Simulation summary

[GGA-PBEsol] CoCu (#65), at a pressure of 6 GPa: magnetization M = 0.79 μB/atom
[GGA-PBE] VNbO₄ (#115): magnetization M = 0.33 μB/atom
[WC] V2O2Se (I41md): magnetization M = 0.49 μB/atom
[r²SCAN] ScTl3V2O8 (P-3m1): magnetization M = 0.00 μB/atom
[r²SCAN] Ba₂Mn₃F₁₀ (#12): magnetization M = 0.00 μB/atom
[GGA-PBEsol] cobalt (Co) (#225): magnetization M = 1.58 μB/atom [expt.: saturation moment per atom 1.7 μB (fcc, approximate value)]
[GGA-PBE] MnCd₂ZnO₄ (#156), using the MgCd₂ZnO₄ cell parameters: magnetization M = 0.60 μB/atom
[WC] CsFeSe₂ (#71), FM spin arrangement: magnetization M = 0.72 μB/atom